Simulation summary

crystal & functional & result \\
\hline
Si-terminated NbSi$_{2}$(10-12) with one Nb atom 3.3 Å below the surface replaced by Pd & rev-vdW-DF2 & height of Pd relative to the top atomic plane of the clean surface -3.46 Å; off-site displacement of Pd 0.19 Å; Pd–Si NN distance 2.51 Å; atoms-in-molecules (AIM) charge of palladium -0.64 e; maximum atomic displacement d$_{max}$ in the host 0.26 Å \\
Pd in place of one Mo atom 4.1 Å below the Si-terminated Mo3Si(110) surface & rev-vdW-DF2 & height of Pd relative to the top atomic plane of the clean surface -4.11 Å; off-site displacement of Pd 0.08 Å; Pd–Mo NN distance 2.54 Å; Pd–Si NN distance 2.70 Å; atoms-in-molecules (AIM) charge of palladium -0.62 e; maximum atomic displacement d$_{max}$ in the host 0.12 Å \\
Pd in place of one Ir atom 2.3 Å below the Al/Ir-terminated IrAl(110) surface & rev-vdW-DF2 & height of Pd relative to the top atomic plane of the clean surface -2.31 Å; off-site displacement of Pd 0.03 Å; Pd–Al NN distance 2.58 Å; Pd–Ir NN distance 2.97 Å; atoms-in-molecules (AIM) charge of palladium -1.16 e; maximum atomic displacement d$_{max}$ in the host 0.08 Å \\
Pd_Co defect 3.0 Å beneath the Co/Si-terminated (100) surface of CoSi & rev-vdW-DF2 & height of Pd relative to the top atomic plane of the clean surface -3.00 Å; off-site displacement of Pd 0.06 Å; Pd–Si NN distance 2.42 Å; Pd–Co NN distance 2.70 Å; atoms-in-molecules (AIM) charge of palladium -0.83 e; maximum atomic displacement d$_{max}$ in the host 0.21 Å \\